Computed values

compound & symmetry & system & method & remark & result \\
\hline
PuOsB4 & Cmmm & Ru substituting for Os, 1 in 4 & PBEsol & not the ground state & density of states within about 0.4 eV of the Fermi energy 0.857 states/eV per atom; DOS spin polarization near E_F 70.91 %; net spin magnetization integrated over the cell 18.08 Bohr magnetons; largest on-site spin moment 4.131 Bohr magnetons \\
NbIrCuAl & F-43m, cubic & - & HLE17 & - & theoretical E_g (direct) 0.579 eV \\
BaRuIn3 & Pm-3m, cubic & neutral vacancy on the In sublattice, 40-atom cell, from the pure elements & r²SCAN & - & formation enthalpy 2.10 eV \\
In5AlN5As & P3m1 & Ge substituting for Al, 1 in 4 & MACE-MPA-0 (machine-learned potential) & - & energy of substitution 2.53 eV \\
RbKAuSb & Amm2, orthorhombic & Pb substituting for Au, 1 in 8 & r²SCAN+rVV10 & - & net spin magnetization integrated over the cell 1 Bohr magnetons; largest on-site spin moment 0.247 Bohr magnetons \\
MgTiPtPd & F-43m, cubic & neutral vacancy on the Pt sublattice, 32-atom cell, from the pure elements & TM & - & formation enthalpy 2.57 eV \\
Ir2RhAl8 & - & (001) film, about 11 Å thick (on the ordered crystal's own axes), with Ga for the outermost Al & PBEsol+DMFT & - & largest long-lived d-shell local moment in the paramagnetic state 0.000 Bohr magnetons; largest unscreened (instantaneous) d-shell local moment 1.158 Bohr magnetons; quasiparticle mass enhancement factor m*/m_b 1.015 \\
NbAu2Ag & R3m, rhombohedral & (11-20) surface, 7.3 Å film & r²SCAN & - & γ_surf 1.35 J m⁻² \\
PtSSe & C2/m & sheet, 2 layers & HSE06+D3 & - & ionization potential (IP) 5.87 eV \\
Mg2ScZn & P4mm, tetragonal & (110) surface, 4.4 Å film & HSEsol & - & theoretical bandgap 0.00 eV \\
Zr2Pt3Se10 & P-3m1 & Sb substituting for Se (site 4 of 5), 1 in 30 & r²SCAN+D3(BJ) & - & lattice parameter a 3.745 Å; lattice constant c 27.95 Å; avg. dopant–NN distance (3 neighbors) 2.899 Å; relative change in volume per atom -0.993 % \\
La2Ir4InGa3 & P-4m2, tetragonal & - & PBEsol & - & bulk modulus 141 GPa \\
KCuS & Pnma & Te substituting for S, 1 in 8 & r²SCAN & - & energy of substitution 0.91 eV \\
MoVSe4 & Pmma & neutral Se-on-V antisite, 24-atom cell, from the pure elements & LDA & doubtful: it includes the strain energy of another functional's geometry & formation enthalpy 3.71 eV \\
TiTaW4 & Cmmm, orthorhombic & (100) surface, 6.7 Å film & HSE06 & - & theoretical bandgap 0.00 eV \\
Y3PdZn3Ge2 & P-62m, hexagonal & (10-10) surface, 17.8 Å film & HSE06 & - & density of states within about 0.2 eV of the Fermi energy 0.301 states/eV per atom \\
Hf3IrAu2Al3 & P-62m, hexagonal & (10-10) surface, 17.3 Å film & r²SCAN+SOC & doubtful: it includes the strain energy of another functional's geometry & γ_surf 2.05 J m⁻² \\
YTiGe & I4/mmm, tetragonal & - & HSE12 & - & net magnetic moment μ 0.66 Bohr magnetons per atom \\
La2Fe4AsPN2 & Amm2, orthorhombic & - & r²SCAN & - & density of states within about 0.4 eV of the Fermi energy 0.501 states/eV per atom; DOS spin polarization near E_F -33.70 %; Voigt–Reuss–Hill shear modulus 74.23 GPa; modulus of elasticity (Hill average) 182.2 GPa; Poisson's ratio from the Hill-averaged bulk and shear moduli 0.228; isotropic aggregate V_P 5.512 km s⁻¹ \\
Fe5Si & Cmmm, orthorhombic & (010) surface, 17.7 Å film & HSEsol & - & net magnetic moment μ 2.20 Bohr magnetons per atom \\
zinc-blende BP & F-43m & (110) surface, 19.2 Å film & HSE06 & doubtful: the result may have an error that comes from the set-up or the analysis & EA 4.77 eV \\
CaAs2 & Pnma, orthorhombic & (001) surface, 10.4 Å film & r²SCAN & - & average nearest-neighbor distance 2.670 Å; z_max − z_min of the slab's atomic positions 8.665 Å; minimum interatomic distance 2.475 Å \\
V2WSi2 & P4/mbm, tetragonal & - & PBEsol & without LO-TO splitting & highest optical phonon frequency at Γ 494 cm^-1 \\
Sr2Ir4InSb3 & P-4m2 & neutral Sb vacancy (5-fold site), 40-atom cell, from the pure elements & PET-OMAD-S (machine-learned potential) & - & formation enthalpy 3.40 eV \\
ZrTaNi4Si4 & Cmmm, orthorhombic & - & SG4 & - & density of states within about 0.4 eV of the Fermi energy 0.569 states/eV per atom; Voigt–Reuss–Hill shear modulus 87.54 GPa; modulus of elasticity (Hill average) 229.4 GPa; maximum zone-centre phonon frequency ω_max of the modelled cell 541.8 cm^-1; ΔE_mix vs. I4/mmm TaNi2Si2 and I4/mmm ZrNi2Si2 5.304 meV/atom; Poisson's ratio from the Hill-averaged bulk and shear moduli 0.310 \\
Pt6AuCu5 & Immm, orthorhombic & (010) surface, 10.9 Å film & MACE-MPA-0 (machine-learned potential) & - & γ_surf 1.77 J m⁻² \\
CoCuCrS4 & P222, orthorhombic & - & r²SCAN+rVV10 & doubtful & density of states within about 0.4 eV of the Fermi energy 0.344 states/eV per atom; DOS spin polarization near E_F -93.14 %; Voigt–Reuss–Hill shear modulus 16.00 GPa; modulus of elasticity (Hill average) 40.56 GPa; maximum zone-centre phonon frequency ω_max of the modelled cell 475.1 cm^-1; largest on-site spin moment 1.938 Bohr magnetons \\
Ir2Rh7 & P-31m & (11-20) surface, 9.3 Å film & r²SCAN+SOC & - & work function Φ 4.89 eV \\
Nb2S & C2/m, monoclinic & Se substituting for S (site 1 of 2), 1 in 12 & OFR2 & - & density of states within about 0.4 eV of the Fermi energy 0.577 states/eV per atom \\
Sr3CaZn2 & P4/mmm, tetragonal & (110) surface, 10.9 Å film & r²SCAN & - & density of states within about 0.2 eV of the Fermi energy 0.933 states/eV per atom \\
BaAl2Ge2 & I4/mmm, tetragonal & (101) surface, 16.1 Å film & LDA & - & density of states within about 0.2 eV of the Fermi energy 0.269 states/eV per atom \\
Ruddlesden–Popper Sr3Ru2O7 & Ccce, orthorhombic & Bi substituting for Ru, 1 in 8 & HSE06 & - & largest on-site spin moment 1.324 Bohr magnetons \\